MnFe2Ni3 (C2/m) by SOGGA => density of electronic states g(E) within roughly 0.2 eV on either side of the Fermi level 1.160 states/eV per atom, spin polarization around the Fermi energy -55.25 %, maximum local spin moment 3.119 μ_B
Ru2AuAl3, (110) film, about 11 Å thick (on the ordered crystal's own axes), with Mg for the outermost Al by r2SCAN => density of electronic states g(E) within roughly 0.2 eV on either side of the Fermi level 0.692 states/eV per atom
Zr3C2 (R-3m) by r2SCAN+SOC => density of electronic states g(E) within roughly 0.2 eV on either side of the Fermi level 0.425 states/eV per atom
Fe2CoPd3(110) (P4/mmm), 7.5 Å film by HSE12s => density of electronic states g(E) within roughly 0.2 eV on either side of the Fermi level 0.247 states/eV per atom, spin polarization around the Fermi energy -30.83 %, maximum local spin moment 3.660 μ_B
double hexagonal close-packed iron monohydride by r2SCAN+rVV10 => density of electronic states g(E) within roughly 0.2 eV on either side of the Fermi level 0.467 states/eV per atom, spin polarization around the Fermi energy -64.27 %, maximum local spin moment 2.620 μ_B
BaZn2Bi2 (I4/mmm) by PBEsol => density of electronic states g(E) within roughly 0.2 eV on either side of the Fermi level 0.272 states/eV per atom
Ir5CuAl4(110) (P4/mmm), 4.2 Å film by PBEsol => density of electronic states g(E) within roughly 0.2 eV on either side of the Fermi level 0.880 states/eV per atom
PtPd3 (I4/mmm), (100) surface, 7.8 Å film by r2SCAN+SOC => density of electronic states g(E) within roughly 0.2 eV on either side of the Fermi level 1.690 states/eV per atom
Y2GaSi2, (100) slab, about 8 Å thick (on the ordered crystal's own axes), with La for the outermost Y by PBEsol => density of electronic states g(E) within roughly 0.2 eV on either side of the Fermi level 0.707 states/eV per atom
InAlTe3 (R3m) by optB88-vdW => density of electronic states g(E) within roughly 0.2 eV on either side of the Fermi level 0.297 states/eV per atom
CoNiZnGe(110) (F-43m), 4.0 Å film by r2SCAN+rVV10 => density of electronic states g(E) within roughly 0.2 eV on either side of the Fermi level 0.436 states/eV per atom, spin polarization around the Fermi energy -15.78 %, maximum local spin moment 1.752 μ_B
SrAg3Ga(100) (I4mm), 9.4 Å film by r2SCAN (remark: doubtful) => density of electronic states g(E) within roughly 0.2 eV on either side of the Fermi level 0.356 states/eV per atom
Sr3Au4Al2 (C2/m) by r2SCAN+rVV10 => density of electronic states g(E) within roughly 0.2 eV on either side of the Fermi level 0.541 states/eV per atom
MgYNi2Ga2 (P-3m1), (10-10) surface, 7.2 Å film by PBEsol => density of electronic states g(E) within roughly 0.2 eV on either side of the Fermi level 0.570 states/eV per atom
Mg5Pd4Sn(110) (P4/mmm), 8.8 Å film by HSE06 => density of electronic states g(E) within roughly 0.2 eV on either side of the Fermi level 0.291 states/eV per atom
BaMgAg(100) (I4/mmm), 11.8 Å film by LDA => density of electronic states g(E) within roughly 0.2 eV on either side of the Fermi level 0.715 states/eV per atom
YNi4Sn6(100) (I-42m), 10.1 Å film by r2SCAN => density of electronic states g(E) within roughly 0.2 eV on either side of the Fermi level 0.545 states/eV per atom
SmCoSb2 (P4/nmm) by r2SCAN => density of electronic states g(E) within roughly 0.2 eV on either side of the Fermi level 1.313 states/eV per atom, spin polarization around the Fermi energy 59.70 %, maximum local spin moment 5.598 μ_B
MnFe4Ni5(110) (P4/m), 11.7 Å film by PBEsol => density of electronic states g(E) within roughly 0.2 eV on either side of the Fermi level 0.951 states/eV per atom, spin polarization around the Fermi energy -23.76 %, maximum local spin moment 3.094 μ_B
NbW4Mo(11-20) (P3m1), 6.7 Å film by r2SCAN+SOC (remark: doubtful) => density of electronic states g(E) within roughly 0.2 eV on either side of the Fermi level 0.818 states/eV per atom
NbRuCo(11-20) (P63/mmc), 8.4 Å film by HSE06 => density of electronic states g(E) within roughly 0.2 eV on either side of the Fermi level 0.514 states/eV per atom
ordered Ta0.5Nb0.5Ge2(110) (C2/m), 9.4 Å film by r2SCAN+SOC => density of electronic states g(E) within roughly 0.2 eV on either side of the Fermi level 0.509 states/eV per atom
Ta2Ru (P4/mmm) by AM05 => density of electronic states g(E) within roughly 0.2 eV on either side of the Fermi level 0.822 states/eV per atom
Co2PtNiCu4(11-20) (P3m1), 5.1 Å film by optB88-vdW => density of electronic states g(E) within roughly 0.2 eV on either side of the Fermi level 0.990 states/eV per atom, spin polarization around the Fermi energy -65.26 %, maximum local spin moment 1.855 μ_B